Simulation summary

Within r2SCAN+D3(BJ)-ATM, In2Ga3P2Sb3 (Cm) is found to have an electron effective mass m* of 0.04 m_0.

V4Ru4Ni5 (100) (I4/m) (13.8 Å film) was studied in LDA (remark: doubtful: it includes the strain energy of another functional's geometry), where its surface formation energy equals 3.49 J m-2.

A Sb dopant on a Fe site in FeB (iron monoboride) (Cmcm) (1 in 12) was studied in PBEsol, where its density of states within about 0.4 eV of the Fermi energy equals 0.685 states/eV per atom, its spin polarisation in the vicinity of the Fermi level equals -26.72 %, its total spin magnetic moment of the cell equals 6.104 Bohr magnetons and its maximum spin magnetic moment on a single atom equals 0.893 Bohr magnetons.

Within LDA, the (110) surface of Ag2SnTe3 (Cmc21) (20.2 Å film) is found to have a valence band maximum below the vacuum level of 5.03 eV.

The (001) surface of CsF2 (I4/mmm) (7.1 Å film) was studied in r2SCAN, where its mean nearest-neighbour (NN) spacing equals 2.289 angstrom, its film thickness t from the outermost nuclear positions equals 5.852 angstrom and its minimum interatomic distance equals 1.980 angstrom.

Neutral C on the N site in Al4CN2O (I-42m) (40-atom cell, from the pure elements) was studied in r2SCAN+D3(BJ), where its E_f equals 4.56 eV.

Within HSE06, Au2AgZn (11-20) (R-3m) (13.1 Å film) (remark: doubtful: it includes the strain energy of another functional's geometry) is found to have a surface formation energy of 0.89 J m-2.

Within SG4, Sc4Rh8Zn2InGe (C2/m) (remark: doubtful: it includes the strain energy of another functional's geometry) is found to have a formation energy from the elements of -0.82 eV atom⁻¹.

Within LDA, InSnSb (11-20) (P3m1) (8.6 Å film) is found to have a vacuum work function of 4.41 eV.

Within r2SCAN+SOC, Zr3Ge2 (P4/mbm) is found to have a density of states within about 0.4 eV of the Fermi energy of 0.686 states/eV per atom.

A N dopant on an As site in B4PAsSb2 (Pmm2) (1 in 8) was studied in rev-vdW-DF2 (remark: doubtful: it includes the strain energy of another functional's geometry), where its substitutional energy equals 1.47 eV.

Within HSE06, WCo5 (10-10) (P-62m) (15.1 Å film) is found to have a theoretical electronic band gap of 0.00 eV.

Within LDA, Ag5Se (10-10) (P-62m) (4.4 Å film) (remark: doubtful) is found to have a vacuum work function of 4.67 eV.

Within HSE06+D3(BJ), V2S (P4/nmm) is found to have a density of states within about 0.2 eV of the Fermi energy of 0.506 states/eV per atom.

TiMnFeAl (110) (F-43m) (6.2 Å film) was studied in GAM (remark: doubtful), where its vacuum work function equals 4.44 eV.

Within PBEsol, a neutral O-site vacancy (next to 2 Si) in HfGeSi2O8 (Immm) (36-atom cell, from the pure elements) is found to have an E_f of 6.10 eV.

Within PBEsol+DMFT, FeCo4 (0001) (R-3m) (8.0 Å film) is found to have a max. long-lived d moment (PM state) of 2.193 Bohr magnetons and an instantaneous d-shell moment (maximum over sites) of 2.561 Bohr magnetons.

Within HSE06, a neutral Ti-site vacancy in Ca2TiO4 (Fddd) (28-atom cell, from the pure elements) (remark: doubtful: the run may have ended in a false, metastable or unconverged electronic or spin state) is found to have an E_f of 16.47 eV.

Within PBEsol, MgGa2Se2Te2 (P1) is found to have an electron effective mass m* of 0.16 m_0.

Within r2SCAN+rVV10, a Mn dopant on a Hf site in Hf2Ta3Nb3C8 (C2/m) (1 in 4) is found to have a density of states within about 0.4 eV of the Fermi energy of 0.350 states/eV per atom, a spin polarisation in the vicinity of the Fermi level of 14.44 %, a total spin magnetic moment of the cell of 3.713 Bohr magnetons and a maximum spin magnetic moment on a single atom of 3.525 Bohr magnetons.

A neutral Te-site vacancy in a sheet of Cr2PdTe6 (36-atom cell) was studied in r2SCAN, where its out-of-plane distance between the outermost atoms equals 3.389 angstrom, its mean radial displacement of the defect's first coordination shell (positive outward) equals 0.167 angstrom and its largest atomic shift in the host crystal equals 0.192 angstrom.

Within PBEsol, a neutral Zn-site vacancy in Sr2MnZnO2S2 (Cm) (32-atom cell) is found to have a total spin magnetic moment of the cell of 0.000 Bohr magnetons and a maximum spin magnetic moment on a single atom of 3.461 Bohr magnetons.

The (11-20) facet of PbSe (lead selenide) (P63/mmc) (4.2 Å film) was studied in r2SCAN, where its surface formation energy equals 0.24 J m-2.

Cs2CuAuI6 (I4/mmm) was studied in r2SCAN+D4, where its theoretical minimum direct band gap equals 1.051 eV.